First-principles data

Si-terminated fluorite NiSi2(111) under a thin melt-quenched Al2O3 layer, layer of 50 atoms per nm², mean of 2 samples, cut with its top layer 0.78 Å above the next (Ni) layer, 151 Å² surface cell
functional: PBEsol + Boltzmann transport
remark: the same calculation in r2SCAN missed its lab check on pure metals; a learned potential made the layer
diffuseness 1 - p of electron scattering (share of drift momentum lost, 0 if specular): 0.674
added resistivity times thickness per surface of a thick film: 19.10 μΩ cm nm

rhombohedral bismuth telluride [R-3m], F dopant on a Te site, on the 3a site with 6 Bi neighbours at a mean 3.27 Å, with the pure elements as reservoirs
functional: r²SCAN+rVV10 with HSE06 band edges
remark: not checked against measurements
formation energy with Fermi level in mid gap: -2.02 eV
most stable charge with Fermi level in mid gap: 1 e